Formula  Symmetry  Case  Functional  Remark  Result
c-boron nitride  -  N-site C paired with a B vacancy, charge 0, spin 1, about C3v symmetry, nucleus: B with 4 N at 1.53 to 1.58 Å, 1.53 Å from the atom with the most spin, mean of 6 alike  hybrid DFT (HSE06)  the sign means little, as η is near 1  quadrupole coupling eQVzz/h of ¹¹B 0.29 MHz; field-gradient asymmetry η 0.90
substitutional P on the Al site at the Σ5(210)[001] symmetric tilt grain boundary of CsCl-type NiAl  -  2.73 solutes per nm² of boundary  DFT (r2SCAN)  -  shortest P-Ni distance 2.25 Å; shortest P-Al distance 2.80 Å; Bader charge of the P solute -0.60 e; expansion normal to the boundary, relative to the clean one -0.06 Å
an extra Sn atom in hydrogenated amorphous silicon carbide (SiC:H) with 42% H  -  charge +2, mean over cells' lowest sites  DFT (r2SCAN)  this method missed its lab check; the glass is a bond-switching model  distance from Sn to its nearest atom 2.18 Å
amorphous oxide of Ga and Zn in the atomic ratio 5:1  -  Ga atom (bonded to 4 O; 1.64 Å from the defect) at an O vacancy (charge 0; the missing O was bonded to 3 Ga; nearest metals Ga at 1.6 Å, Ga at 1.6 Å, Ga at 2.9 Å, Zn at 3.7 Å and Ga at 3.7 Å)  DFT (r2SCAN)  not checked against measurements; a learned potential made the glass; with the core hole its sign may differ  initial-state Ga 1s binding-energy shift (relative to its element's mean in the defect-free film) -0.41 eV; initial-state Ga 1s binding-energy shift (relative to the same atom without the defect) -0.23 eV
Hf(NH)Cl3* + H* → Hf(NH)Cl2* + HCl* step on the (100) surface of HfN with mixed Hf/N termination  -  -  harmonic transition-state theory on optB88-vdW//rev-vdW-DF2  the same calculation in rev-vdW-DF2 missed its lab check on barriers; freeing the products takes more than this barrier; the path's real top is probably higher; only an estimate, as no saddle converged; a reactant or product has no intact minimum  log10 of the forward rate constant in s⁻¹ (200 °C, per site at unit coverages) -20.3; log10 of the forward rate constant in s⁻¹ (300 °C, per site at unit coverages) -14.3; log10 of the forward rate constant in s⁻¹ (400 °C, per site at unit coverages) -10.0
In-Ga-Zn oxide (amorphous, 10:1:1 metal atomic ratio)  -  O atom (bonded to 3 In; 3.08 Å from the defect) at an O vacancy holding one H (charge -1; as H on metal; the missing O was bonded to 4 In; nearest metals In at 1.7 Å, In at 1.9 Å, In at 2.6 Å, In at 2.6 Å and In at 4.0 Å)  DFT (r2SCAN)  such values missed their lab check; a learned potential made the glass; it may ionize in a larger cell; metals trap two of the electrons, and in HSE06 such forms are almost never as stable as charge +1  quadrupole coupling C_Q of ¹⁷O 3.33 MHz; field-gradient asymmetry η 0.46
theta-TaN(0001) terminated by Ta  -  ordered monolayer of the amine C8H19N (R-NH2 → RNH2*, R = octyl), packing density 3.84 molecules/nm², 2 per supercell  rev-vdW-DF2  this kind of calculation missed its lab check; such changes were mostly too negative  change in work function on coating -2.55 eV
SiMe3(NHSiMe3) adsorbed on bare Al(111)  -  coverage 0.91 per nm², intact  rev-vdW-DF2  the same calculation in r2SCAN+rVV10 missed its lab check  adsorption energy (negative if bound) -0.58 eV
MFM capacitor at V = 0 (film: Pca21 HfO2 (111), both electrodes: Ru (0001))  -  6 cation planes thick, hcp Ru strained to fit the film, abrupt single-domain model, polarization counted from cubic fluorite, with 1/2 O removed and 1/2 N added for each outermost cation at its top interface, polarized toward the top interface  PBEsol on r2SCAN+rVV10 geometries  not checked against measurements; includes any change in the interface's reconstruction  energy change from the stoichiometric interface (relative to O2 and N2 at 0 K, uncorrected) 1.76 eV per O replaced
4H-carborundum  -  Mo in an interstitial position, 4H polytype, charge +2, spin 1, about Cs symmetry, nucleus: Si with 4 C at 1.86 to 1.88 Å, 3.97 Å from the atom with the most spin  hybrid DFT (HSE06)  the ground state is unsure; the isotropic part lacks core polarization  principal ²⁹Si hyperfine value (smallest in size) 6.03 MHz; principal ²⁹Si hyperfine value (middle in size) 6.22 MHz; principal ²⁹Si hyperfine value (largest in size) 6.76 MHz
amorphous oxide of In and Zn in the atomic ratio 1:1  -  nearest metal to an H on metal at an O vacancy holding two H (charge 0)  HSE06 ΔSCF on r2SCAN geometries  not checked against measurements; a learned potential made the glass; some sites aren't minima in HSE06; some sites include a lasting rearrangement of the glass  core-level In 3d binding-energy shift (relative to its element's mean in the defect-free film, mean over 8 sites where that is In) -0.02 eV; core-level In 3d binding-energy shift (relative to its element's mean in the defect-free film, lowest of 8 sites where that is In) -0.20 eV; core-level In 3d binding-energy shift (relative to its element's mean in the defect-free film, highest of 8 sites where that is In) 0.18 eV; scatter (1σ) of the core-level In 3d binding-energy shift (over 8 sites where that is In) 0.13 eV; core-level Zn 2p binding-energy shift (relative to its element's mean in the defect-free film, mean over 5 sites where that is Zn) 0.10 eV; core-level Zn 2p binding-energy shift (relative to its element's mean in the defect-free film, lowest of 5 sites where that is Zn) -0.21 eV
hafnon (hafnium(IV) silicate)  -  Si on the Hf site paired with Hf-site Ti, charge +1, spin 1/2, about C1 symmetry, nucleus: Si with 4 O at 1.56 to 1.68 Å, 1.68 Å from the atom with the most spin  r2SCAN on HSE06 geometries  the isotropic part lacks core polarization  isotropic ²⁹Si hyperfine coupling a 27.8 MHz; axial ²⁹Si hyperfine coupling b (A∥ = a + 2b) -0.54 MHz
the gas-phase protolysis AlCl3 + CH3CH2OH → Al(CH3CH2O)Cl2 + HCl  -  -  ωB97X-D3(BJ)  -  Al-Cl distance (reacting bond in the first reactant) 2.07 Å; Al-Cl Mayer bond order (reacting bond in the first reactant) 1.27; Hirshfeld charge on the Al in the first reactant 0.54 e; H-O distance (reacting bond in the second reactant) 0.96 Å; H-O Mayer bond order (reacting bond in the second reactant) 0.98
c-elemental silicon  -  N at a substitutional site paired with Ni in an interstitial position, total magnetization (μB): 1 for q = 0, 0 for q = -1  DFT (r2SCAN)  such values missed their lab check  relaxation energy (charge 0, from the geometry of charge -1) 0.10 eV; Huang Rhys factor (charge 0, from the geometry of charge -1) 5.1; effective phonon energy (charge 0, along the 0/-1 configuration coordinate) 19 meV; relaxation energy (charge -1, from the geometry of charge 0) 0.11 eV; Huang Rhys factor (charge -1, from the geometry of charge 0) 5.7; effective phonon energy (charge -1, along the 0/-1 configuration coordinate) 20 meV
isolated GaN(0001) slab of 7 cation planes built from the P6_3mc wurtzite phase  -  2×2 lateral cell, 3 adsorbed OH⁻ on the positive polar face and 3 H⁺ on the negative one, 1 In on Ga sites per 35 Å² in the first cation layer of the positive face  LDA on r2SCAN+rVV10 geometries  the same calculation in r2SCAN+rVV10 missed its lab check  segregation energy from the film's middle (negative if favorable) -1.250 eV per In
Si nitride Si-N scission by H3PO4 (SiF3-N(SiH3)2 cluster, aqueous phase)  -  associative pathway, 2 additional explicit waters, etchant concentration 1 mol/L  ωB97M-V/SMD//B3LYP-D4  this method missed its lab check  Gibbs energy of the fourth transition state relative to the separated reactants (Si-O forms, 25 °C) 36.0 kJ/mol; Gibbs energy of the fourth intermediate relative to the separated reactants (adduct, 25 °C) -1.1 kJ/mol; Gibbs energy of the fifth transition state relative to the separated reactants (H transfer, 25 °C) -0.8 kJ/mol; Gibbs energy of the fifth intermediate relative to the separated reactants (adduct, 25 °C) -9.0 kJ/mol; Gibbs energy of the sixth transition state relative to the separated reactants (Si-N breaks and H transfer, 25 °C) 15.3 kJ/mol; Gibbs energy of the product complex relative to the separated reactants (25 °C) -19.8 kJ/mol
In-Ga-Zn oxide (amorphous, 1:1:2 metal atomic ratio)  -  O atom (bonded to 1 In, 1 Ga and 2 Zn; 2.74 Å from the defect) at an O vacancy holding one H (charge -1; as H on metal; the missing O was bonded to 2 In and 2 Zn; nearest metals Zn at 1.7 Å, Zn at 2.0 Å, In at 2.1 Å, In at 2.1 Å and In at 3.1 Å)  DFT (r2SCAN)  such values missed their lab check; a learned potential made the glass; it may ionize in a larger cell; metals trap two of the electrons, and in HSE06 such forms are almost never as stable as charge +1  quadrupole coupling C_Q of ¹⁷O -3.55 MHz; field-gradient asymmetry η 0.56
substitutional Si on the C site near the SiO2/4H-SiC(11-20) interface  -  at a depth of 0.5 Å in the 4H-SiC from interface 1, site bound to 4 Si  hybrid DFT (HSE06)  one site in one model; includes a wider rearrangement of the stack; involves a charge that breaks a bond of the interface's own; this method missed its lab check; includes rebonding  mass-weighted displacement ΔQ between the charge states (0/-2) 13.7 amu^½ Å
α-quartz GeO2  P3121  Ga migration by the interstitial mechanism, path: the lowest for long-range travel along one line, charge +3  hybrid DFT (HSE06)  a rival form or path lies close; not checked against measurements  migration volume (positive if pressure raises the barrier) -0.9 Å³; slope of the migration barrier with tensile biaxial strain in the (001) plane -7 meV/%; slope of the migration barrier with tensile strain under uniaxial stress along [100] (minimum over orientations) -12 meV/%; slope of the migration barrier with tensile strain under uniaxial stress along [100] (maximum over orientations) 17 meV/%
CH3OH adsorbed on Rh(211) precovered with 1.7 (MeCp) per nm²  -  1.78 nm² cell  optB88-vdW//rev-vdW-DF2  the same calculation in rev-vdW-DF2 missed its lab check on clean surfaces; the layer has a lower arrangement that the search missed; the clean surface's cell may differ in width  change in adsorption energy from the clean surface (positive if weaker) -0.01 eV
regular gallium–oxygen bond near the interface of Al2O3 on GaN(0001)  -  0.1 Å into the amorphous Al2O3 from interface 1, the Ga face, (0001), of GaN against Al2O3, total charge 0, reaction: among the atoms of Ga-O + HF, a step that breaks Ga-O, Al-F, O-H and Al-F and forms Ga-F, O-H, O-Al and O-Al  RPBE  one path at one site in one model; a more direct path may be much lower; not checked against measurements  energy of the transition state relative to the neutral site alone and HF in the gas 1.78 eV
splitting of Ge(SiH3)2(OH)-SiH3 (model cluster for SiGe) at its Ge–Si bond by the HF2⁻ anion together with the NH4⁺ cation in aqueous medium  -  1 M pre-complexed etchant, +3 explicit H2O, direct reaction, no adduct formed  r2SCAN-D4/SMD//B3LYP-D4  this method missed its lab check  Gibbs energy of the reactant complex relative to the separated reactants (25 °C) 16.9 kJ/mol; Gibbs energy of the intermediate relative to the separated reactants (with the bond broken and a new group on the center, 25 °C) 150.3 kJ/mol; Gibbs energy of the product complex relative to the separated reactants (25 °C) 1.1 kJ/mol
originally adsorbate-free NiSi(010) (space group setting Pnma, shortest cell edge b) after an uptake of 7.1 N atoms/nm²  -  reaction NH3(g) → N(surface) + 3/2 H2(g), surface area of 1.13 nm² per cell  RPBE//r2SCAN+rVV10  not checked against measurements; a rebuilt layer, which a real surface needn't reach; the starting surface has a lower form  mean reaction energy (from zero up to this coverage) 0.27 eV
an O vacancy with added Cl near the interface of SiO2 on Si3N4  -  0.2 Å into the amorphous Si3N4 from interface 1  hybrid DFT (HSE06)  one site in one model; the defect moves or rebonds away from this site; not checked against measurements  binding energy (positive if bound) relative to a free Cl atom (charge +1 before and after) 4.51 eV; binding energy (positive if bound) relative to a free Cl atom (Fermi level at mid-gap of amorphous Si3N4) 1.92 eV
near-interface trivalent silicon (two Si back bonds, one O back bond), HfO2 on Si(001)  -  0.6 Å into the Si from interface 2, the lower (001) face of Si against HfO2, total charge -1, reaction: Si-H → bare Si + H in a nearby bond  HSE06 + transition-state theory with a kT/h prefactor  one path at one site in one model; a carrier stays in the bands, so the reacting atoms have another charge; this method missed its lab check  log10 of the zero-point-corrected forward rate per second (at 125 °C) -20.1; log10 of the zero-point-corrected forward rate per second (at 400 °C) -6.4; log10 of the zero-point-corrected reverse rate per second (at 125 °C) 7.1; log10 of the zero-point-corrected reverse rate per second (at 400 °C) 9.7
the reaction MoH2Cp2* → MoHCp2* + H* on Mo(110) precovered with 6.8 O per nm²  -  1.75 nm² cell  harmonic transition-state theory on rev-vdW-DF2  this method missed its lab check on clean surfaces' barriers; may be too fast, as any rise to the separated fragments isn't counted  log10 of the reaction probability per collision from the gas (300 °C, if the layer doesn't block it) 0.0
gas-phase oxidative addition Rh(hfac)(CO) + CH3OH → RhH(CH3O)(hfac)(CO), hfac = 1,1,1,5,5,5-hexafluoropentane-2,4-dionate  -  hfac: hexafluoroacetylacetonate  PW6B95-D3(BJ)//ωB97X-D3(BJ)  the same calculation in ωB97M-V missed its lab check on activation energies  activation enthalpy at 298 K (from separated reactants, singlet path) 14.9 kJ/mol
gas-phase dissociative electron attachment e⁻ + La(vinyl)3 → La(vinyl)2⁻ + C2H3  -  -  r2SCAN-D4//ωB97X-D3(BJ)  not checked against measurements  thermochemical threshold energy at 0 K 2.48 eV
zinc-blende cadmium(II) telluride  -  Cd-site Os, total magnetization (μB): 2 for q = 0, 3 for q = -1  DFT (r2SCAN)  the spin is unsure; this method missed its lab check  transition level above valence band (0/-1) 1.13 eV; transition level below conduction band (0/-1) 0.04 eV
In-Ga-Zn oxide (amorphous, 1:4:1 metal atomic ratio)  -  Ga atom (bonded to 5 O; 3.63 Å from the defect) at an O vacancy holding one H (charge -1; as H on metal; the missing O was bonded to 1 In and 2 Ga; nearest metals In at 1.8 Å, Ga at 1.8 Å, Ga at 2.4 Å, Ga at 3.2 Å and Ga at 3.3 Å)  LAK on r2SCAN geometries  such values missed their lab check; a learned potential made the glass; metals trap two of the electrons, and in HSE06 such forms are almost never as stable as charge +1  quadrupole coupling C_Q of ⁷¹Ga -16.3 MHz
gaseous TeMe(NEt2)  -  name: (diethylamido)(methyl)tellurium  binary-encounter-Bethe (BEB) theory on Hartree-Fock orbitals with an ωB97M-V threshold  not checked against measurements  electron energy at the peak of the ionization cross section 69 eV
SiH2I2* scission to SiH2I* + I* on Si-terminated Mo3Si (110) precovered by 5.9 I nm⁻²  -  in-plane cell area 1.35 nm²  RPBE//rev-vdW-DF2  only an estimate, as no saddle converged; the reactant is unbound in this method, so this means little  activation barrier from the adsorbed reactant 2.67 eV